Simulation summary

Calculations on NaTl (Cmcm, orthorhombic) (crystal structure from r²SCAN, lattice constants ordered c < b < a) with PBEsol yield a ρ₀λ product along a (constant mean free path approximation) of 29.9 ×10⁻¹⁶ Ω m², a product of bulk resistivity and electron mean free path for current along b, with constant mean free path of 12.8 ×10⁻¹⁶ Ω m², a ρ₀λ product along c (constant mean free path approximation) of 13.9 ×10⁻¹⁶ Ω m² and a constant-mean-free-path ρλ (harmonic mean over the three principal axes) of 16.4 ×10⁻¹⁶ Ω m².
With PBEsol, we obtain for Lu2Ni3Si5 (Ibam, orthorhombic) (r2SCAN-optimized geometry with lattice parameters c < a < b) a ρ₀λ product along a (constant mean free path approximation) of 32.7 ×10⁻¹⁶ Ω m², a product of bulk resistivity and electron mean free path for current along b, with constant mean free path of 21.7 ×10⁻¹⁶ Ω m², a ρ₀λ product along c (constant mean free path approximation) of 19.9 ×10⁻¹⁶ Ω m² and a constant-mean-free-path ρλ (harmonic mean over the three principal axes) of 23.6 ×10⁻¹⁶ Ω m².
With r²SCAN + spin-orbit coupling, we obtain for Mo2GaC MAX phase (r2SCAN-relaxed structure) a ρ₀λ product along a (constant mean free path approximation) of 7.67 ×10⁻¹⁶ Ω m², a ρ₀λ product along c (constant mean free path approximation) of 17.9 ×10⁻¹⁶ Ω m² and a constant-mean-free-path ρλ (harmonic mean over the three principal axes) of 9.48 ×10⁻¹⁶ Ω m².
Calculations on NaSnS2 (R-3m, rhombohedral) (r2SCAN-relaxed structure) with LAK (remark: the lattice has imaginary phonons at 295 K in one or more functionals) yield a ρ₀λ product along a (constant mean free path approximation) of 17.0 ×10⁻¹⁶ Ω m², a ρ₀λ product along c (constant mean free path approximation) of 40.9 ×10⁻¹⁶ Ω m² and a constant-mean-free-path ρλ (harmonic mean over the three principal axes) of 21.1 ×10⁻¹⁶ Ω m².
Calculations on 6R-CaSi2 (R-3m) with r2SCAN (remark: not checked against measurements) yield a ρ₀λ product along a (constant mean free path approximation) of 37.6 ×10⁻¹⁶ Ω m², a ρ₀λ product along c (constant mean free path approximation) of 77.9 ×10⁻¹⁶ Ω m² and a product of bulk resistivity and electron mean free path, averaged over current directions, with constant mean free path of 45.5 ×10⁻¹⁶ Ω m².
Calculations on Zr2Si (I4/mcm, tetragonal) (r2SCAN-relaxed structure) with PBEsol yield a ρ₀λ product along a (constant mean free path approximation) of 26.7 ×10⁻¹⁶ Ω m², a ρ₀λ product along c (constant mean free path approximation) of 11.4 ×10⁻¹⁶ Ω m² and a constant-mean-free-path ρλ (harmonic mean over the three principal axes) of 18.5 ×10⁻¹⁶ Ω m².
With r2SCAN, we obtain for CsCl-type RuSi (r2SCAN-relaxed structure) a ρ₀λ product (constant mean free path approximation) of 17.6 ×10⁻¹⁶ Ω m².
Calculations on fluorite-type PtIn2 with HSE06 (remark: not checked against measurements) yield a ρ₀λ product (constant mean free path approximation) of 9.42 ×10⁻¹⁶ Ω m².
With LAK, we obtain for Li2Pt (P6/mmm, hexagonal) (remark: not checked against measurements; the lattice has imaginary phonons at 295 K in one or more functionals) a ρ₀λ product along a (constant mean free path approximation) of 28.2 ×10⁻¹⁶ Ω m², a ρ₀λ product along c (constant mean free path approximation) of 6.60 ×10⁻¹⁶ Ω m² and a product of bulk resistivity and electron mean free path, averaged over current directions, with constant mean free path of 13.5 ×10⁻¹⁶ Ω m².
Calculations on tetragonal TiIr (r2SCAN-relaxed structure) with r2SCAN (remark: the lattice has imaginary phonons at 295 K in one or more functionals) yield a ρ₀λ product along a (constant mean free path approximation) of 8.01 ×10⁻¹⁶ Ω m², a ρ₀λ product along c (constant mean free path approximation) of 5.30 ×10⁻¹⁶ Ω m² and a constant-mean-free-path ρλ (harmonic mean over the three principal axes) of 6.85 ×10⁻¹⁶ Ω m².
With r²SCAN + spin-orbit coupling, we obtain for Ir3Si (I4/mcm) (r2SCAN structure) a ρ₀λ product along a (constant mean free path approximation) of 22.7 ×10⁻¹⁶ Ω m², a ρ₀λ product along c (constant mean free path approximation) of 20.6 ×10⁻¹⁶ Ω m² and a constant-mean-free-path ρλ (harmonic mean over the three principal axes) of 22.0 ×10⁻¹⁶ Ω m².
With TASK, we obtain for SrAg2Si2 (I4/mmm) (remark: not checked against measurements) a ρ₀λ product along a (constant mean free path approximation) of 17.6 ×10⁻¹⁶ Ω m², a ρ₀λ product along c (constant mean free path approximation) of 12.4 ×10⁻¹⁶ Ω m² and a product of bulk resistivity and electron mean free path, averaged over current directions, with constant mean free path of 15.4 ×10⁻¹⁶ Ω m².